Simulation summary

When Ni<sub>2</sub>FeV<sub>3</sub>P<sub>6</sub>O<sub>24</sub> (space group P1) is calculated with r2SCAN+U, the bulk modulus B is 150 GPa.

When Al<sub>4</sub>CuPt<sub>3</sub>Ca<sub>2</sub> (space group P-4m2) is calculated with DFT (r2SCAN), the bulk modulus B is 105 GPa.

We ran DFT (r2SCAN) on GaMnLa<sub>3</sub>S<sub>7</sub> (space group P6<sub>3</sub>) and found that its bulk modulus B is 60 GPa.

We ran DFT (r2SCAN) on Bi<sub>2</sub>Pt<sub>2</sub>TiMg (space group I-42d) and found that its bulk modulus B is 109 GPa.

When GaSc<sub>2</sub>YO (space group P4/mmm) is calculated with DFT (r2SCAN), the bulk modulus B is 103 GPa.

We ran r2SCAN+rVV10 on C<sub>32</sub>H<sub>22</sub>Cd<sub>2</sub>N<sub>6</sub>O<sub>14</sub> (space group P-1) and found that its bulk modulus B is 16 GPa.

We ran r2SCAN+rVV10 on Sn3AsSe6 (space group P21/m) and found that its bulk modulus B is 31 GPa.

We ran DFT (r2SCAN) on Ni<sub>2</sub>ScLa (space group Amm2) and found that its bulk modulus B is 72 GPa.

We ran DFT (r2SCAN) on Fe4CoAl2 (space group R-3m) and found that its bulk modulus B is 156 GPa.

When AlCrS3 (space group Pnma) is calculated with DFT (r2SCAN), the bulk modulus B is 44 GPa.

When C12H10CoN2O6 (space group C2/c) is calculated with r2SCAN+rVV10, the bulk modulus B is 28 GPa.

We ran DFT (r2SCAN) on Al<sub>3</sub>Pd<sub>2</sub>Ca<sub>2</sub> (space group C2/m) and found that its bulk modulus B is 69 GPa.